DFT results

Compound; Space group; Theory; Computed min. direct gap (G0W0, incl. SOC) [eV]; Computed energy difference between the lowest direct and fundamental quasiparticle gaps (G₀W₀ including spin–orbit coupling) [eV]
xenotime YPO4; I41/amd; G₀W₀@r2SCAN (with r2SCAN's spin-orbit coupling added); 9.29; 0.04
P4O7Se; No. 2; G₀W₀@r2SCAN (with r2SCAN's spin-orbit coupling added); 6.32; 0.12
Sr2Nb2O7; Cmc21; G₀W₀@r2SCAN (with r2SCAN's spin-orbit coupling added); 4.79; 0.22
AgZnInTe3; Cm; G₀W₀@r2SCAN (with r2SCAN's spin-orbit coupling added); 0.96; 0.00
ScSbTe3; No. 62; G₀W₀@r2SCAN (with r2SCAN's spin-orbit coupling added); 1.14; 0.03
InAsSe3; No. 36; G₀W₀@r2SCAN (with r2SCAN's spin-orbit coupling added); 1.41; 0.37
Mg2Cd2TeSe3; No. 5; G₀W₀@r2SCAN (with r2SCAN's spin-orbit coupling added); 2.79; 0.00
MgGa2SiN4; No. 31; G₀W₀@r2SCAN (with r2SCAN's spin-orbit coupling added); 5.01; 0.08
C6N4; No. 14; G₀W₀@r2SCAN; 4.87; 0.06
BiRuTe; No. 14; G₀W₀@r2SCAN (with r2SCAN's spin-orbit coupling added); 0.82; 0.29
orthorhombic CaZrO3; -; G₀W₀@r2SCAN (with r2SCAN's spin-orbit coupling added); 6.26; 0.00
As2Se3; No. 12; G₀W₀@r2SCAN (with r2SCAN's spin-orbit coupling added); 1.07; 0.02
Bi2TiO5; No. 36; G₀W₀@r2SCAN (with r2SCAN's spin-orbit coupling added); 4.03; 0.02
monoclinic Li2ZrO3; No. 15; G₀W₀@r2SCAN (with r2SCAN's spin-orbit coupling added); 6.39; 0.00
Ba2YTaO6; No. 87; G₀W₀@r2SCAN (with r2SCAN's spin-orbit coupling added); 5.56; 0.04
Rb2LiScF6; No. 225; G₀W₀@r2SCAN (with r2SCAN's spin-orbit coupling added); 12.08; 0.00